Computed values

interstitial O in a stack of monoclinic HfO2(001) between TiN(111) electrodes, 3.5 Å inside the electrode from interface 1, 6.3×10¹³ per cm² by DFT (PBEsol) (remark: one site in one model; the defect moves or rebonds away from this site; only metastable here; the oxide holds a little charge at the Fermi level; only its sign was checked against measurements) => shift in electron barrier height (positive if the EWF increases) 0.01 eV